Simulation summary

Q: What does HSE06 ΔSCF on r2SCAN+rVV10 geometries give for a C atom (bonded to 2 H and O, and to O of the surface) of intact adsorbed HCHO on OH-terminated amorphous HfO2 (6.7 OH nm⁻²) (adsorbed at a surface density of 0.84 × 10¹⁴ per cm²) (remark: not checked against measurements; one small patch, and a learned potential made the glass; at best metastable, as a reacted form is lower; a bond of the surface opens)?
A: The core-level C 1s binding-energy shift (relative to C bonded to 2 H and O in gaseous HCHO) is -1.46 eV.

Q: What does HSE06 ΔSCF on r2SCAN+rVV10 geometries give for a C atom (in a molecule with no bond to the surface; bonded to 2 H, O and C; C-O 1.44 Å, C-C 1.51 Å) of intact adsorbed (3-aminopropyl)triethoxysilane on OH-terminated amorphous SiO2 (4.1 OH nm⁻²) (adsorbed at a surface density of 0.69 × 10¹⁴ per cm²) (remark: not checked against measurements; one small patch, and a learned potential made the glass; the surface is metastable, as it has a lower form)?
A: The core-level C 1s binding-energy shift (relative to C bonded to 2 H, O and C in gaseous APTES) is 0.03 eV.

Q: What does HSE06 ΔSCF on r2SCAN+rVV10 geometries give for a C atom (in C2H5; bonded to 3 H and C; one of 2 alike) of reacted GaEt3 (split into C2H5Ga (on N) and 2 × C2H5 (on Si)) on clean β-Si3N4(0001) surface (adsorbed at a surface density of 0.67 × 10¹⁴ per cm²) (remark: not checked against measurements; the surface is metastable, as it has a lower form; other products may be lower)?
A: The core-level C 1s binding-energy shift (relative to C bonded to 3 H and C in gaseous GaEt3) is -0.21 eV.